crystal	space group	case	functional	remark	net moment [μB per atom]	expt.
ilmenite-type CoO3Ti	-	-	PBEsol	-	0.6	-
cubic CoFeGaV	#216	+1.6% biaxial strain in (001), no Poisson relaxation	r²SCAN	doubtful	0.4	-
tetragonal Co2PtSc	#123	at p = 10 GPa	PBEsol+SOC	-	0.7	-
BaSr2FeO5	Immm	-	OFR2	doubtful: the k-mesh, or the interpolation on it, may be too coarse	0.3	-
L12 Fe3Pt	Pm-3m	+2.4% biaxial strain in the (110) plane, other dimensions held	r²SCAN	-	2.4	unstrained Fe3Pt (Cu3Au (L1_2) type, ordered, Pm-3m): saturation moment per atom 2.2 μB (extrapolated to 0 K, magnetization)
trigonal CN4Ru2W3	#156	-	HSE06	-	0.2	-
monoclinic Mg5NiO6	#12	-	AK13	-	0.2	-
ZrCo2Sb2	I4/mmm	-	PBEsol	-	0.2	-
L12 Fe3Ga	#221	(001) in-plane biaxial strain of +1%	r2SCAN+SOC	-	1.8	-
rhombohedral F6NaRh	#148	-	r²SCAN	-	0.2	-
cubic Fe3OPd	#221	in the unit cell of Fe3PdN	PBEsol	-	1.6	-
monoclinic Al2Cu3NiO6	#12	-	HSE06	-	0.1	-